{"compound": "cubic AlCo", "space_group": "Pm-3m", "system": "O bound to the Co vacancy", "method": "RPBE on rescaled r²SCAN geometries", "remark": "not checked against measurements; run without spin, though r2SCAN would give the crystal moments", "log10 of the vacancy concentration per host atom required to trap 50% of the O at 100 °C": -25.4, "log10 of the vacancy concentration per host atom required to trap 50% of the O at 400 °C": -14.2, "log10 of the vacancy concentration per host atom required to trap 50% of the O at 800 °C": -9.0}